{"formula": "monoclinic hafnium molybdenum tin sulfide (HfMoSn2S8)", "sg": "C2/m", "xc": "PBEsol", "volume per atom [Å³ per atom]": 22.3}